[PBEsol] tetragonal SnCu8Ge (P422): volume = 14 Å³/atom
[PBEsol] monoclinic Ag2CoLa4 (C2/m), at 6 GPa: volume = 23 Å³/atom